First-principles data

r2SCAN+rVV10 run on α-cristobalite SiO2(101) with a single-silanol density of 4.9 nm⁻², reaction O-Sn(NMe2)3* + H2 → O-SnH(NMe2)2* + HNMe2 (co-reactant's ligand exchange; following O-H* + Sn(NMe2)4 → O-Sn(NMe2)3* + HNMe2; the grafted Sn is bonded to one O of the surface), 1.63 nm² supercell finished: new Sn-H bond length in the product = 1.71 Å